DFT results

| Formula | Symmetry | Theory | Remark | Result |
|---|---|---|---|---|
| BiLaNa₂S₃Te | Pm | DFT (LDA) | - | volume 25.5 Å3/atom |
| V6Ge2P | P-62m | DFT-PBEsol | without LO-TO splitting | highest-frequency Γ mode without LO–TO splitting 506 cm-1 |